We ran Boltzmann equation in r2SCAN+rVV10, with P's mass set to 75 on BaSn2P2 (R-3m) (temperature: 300, mass of: P, mass: 75.0) (remark: without scattering by electrons) and found that its lattice thermal conductivity along b at 300 K by the Boltzmann equation in r2SCAN, with one element's mass changed is 4.34 W/(m K) and its lattice thermal conductivity along c at 300 K by the Boltzmann equation in r2SCAN, with one element's mass changed is 2.88 W/(m K).

We ran r2SCAN+U, Reuss's bound at 300 K on Li4Cr5Ti3O16 (P2/m) and found that its Reuss bulk modulus at 300 K by r2SCAN+U is 131.8 GPa.

We ran r²SCAN on HgBeSe2 (I-42d) and found that its calculated band gap is 1.4 eV.

When N5Nb4 (I4/m) is calculated with r2SCAN with the coupling to phonons, the Sommerfeld coefficient γ in r2SCAN, with any correction for spin-orbit coupling is 13.00 mJ/(mol K²).

We ran r²SCAN on H in an interstitial position (H_i) in B4NbTi (Immm) and found that its binding energy of one added H atom is -1.99 eV, its volume that one added H atom takes up is 2.4 Å³ and its change of the cell's net moment with one H atom added is 0.00 μB.

We ran r²SCAN on the N3OTi8 (100) surface (Cmmm) and found that its work function is 3.6 eV.

When NiGa5 (I4/mcm) is calculated with GGA-PBEsol, the bulk modulus is 91 GPa.

When CaHgP4Sn2 (I-4) is calculated with r2SCAN+rVV10, the lattice thermal conductivity along a at 300 K by the Boltzmann equation in r2SCAN is 0.92 W/(m K), the lattice thermal conductivity along b at 300 K by the Boltzmann equation in r2SCAN is 0.92 W/(m K), the lattice thermal conductivity along c at 300 K by the Boltzmann equation in r2SCAN is 0.71 W/(m K), the free path beyond which half of the heat is carried at 300 K by the Boltzmann equation in r2SCAN is 3.7 nm, the mean lattice thermal conductivity with one isotope of each element at 300 K by the Boltzmann equation in r2SCAN is 0.85 W/(m K) and the share of the heat-carrying phonons' scattering that is by four-phonon collisions at 300 K by the Boltzmann equation in r2SCAN is 22.5 %.